Crystal	Case	Method	Remark	Mean H-C ICOHP (added H bonded to 1 C) [eV]	Mean H-C bond order ICOBI (added H bonded to 1 C)
H-terminated 4H-SiC(000-1) (one H per top C atom) after adsorption of 12.2 H per nm²	surface unit cell of 0.98 nm²	r²SCAN+rVV10	a rebuilt layer, which a real surface needn't reach; from a provisional projection; on the hexagonally stacked one of this polytype's two terraces	-9.12	0.91